Simulation summary

We ran PBEsol+SOC on PtIrNiNb [Pmmm] and found that its calculated VBM–CBM gap is 0.0 eV. When Li2KSb [R-3m] is calculated with HSE06, the calculated VBM–CBM gap is 1.2 eV. When ordered Sn0.5Ge0.5S [Pm] is calculated with r2SCAN+rVV10+SOC, the calculated VBM–CBM gap is 0.2 eV. When chalcopyrite magnesium germanium arsenide (at the lattice parameters of MgSiAs2) is calculated with LDA, the calculated VBM–CBM gap is 0.9 eV. We ran HSE06 on NbBaNO2 [P4mm] and found that its calculated VBM–CBM gap is 2.7 eV. As measured, NbBaNO2 (perovskite, Pm-3m) has a band gap of 1.7 eV. We ran PBEsol on HfSc2Ru3 [P4/mmm] and found that its calculated VBM–CBM gap is 0.0 eV. When Tl2HSeBr [P21/m] (+2.4% biaxial strain parallel to (001), zero out-of-plane strain) is calculated with HSE06, the calculated VBM–CBM gap is 2.3 eV. We ran r2SCANh on MnCd2S3 [P63mc] (at the lattice parameters of Cd2ZnS3) and found that its calculated VBM–CBM gap is 1.9 eV. When In3GaBi4 [I-42m] is calculated with LDA, the calculated VBM–CBM gap is 0.0 eV. When ordered AlP0.6Sb0.4 [R3m] is calculated with HSE06, the calculated VBM–CBM gap is 0.8 eV. We ran HSE06 on Nb6TeSe [Pm-3] and found that its calculated VBM–CBM gap is 0.0 eV. We ran PBEsol+U on Au2ZnSiS2Se2 [C2] and found that its calculated VBM–CBM gap is 0.7 eV. When YAcK2Se4 [P2/m] is calculated with HSE06, the calculated VBM–CBM gap is 3.0 eV. We ran B3PW91 on ordered Si0.5Sn0.5 [P-6m2] ((0001) in-plane biaxial strain of +1.6%) and found that its calculated VBM–CBM gap is 0.8 eV. We ran HSE06 on Al2Ga3InSb6 [C222] and found that its calculated VBM–CBM gap is 1.1 eV. When ordered Ge0.25Sn0.5Si0.25O2 [Cmm2] (at the lattice parameters of HfSn2SiO8) is calculated with HSE06, the calculated VBM–CBM gap is 2.6 eV.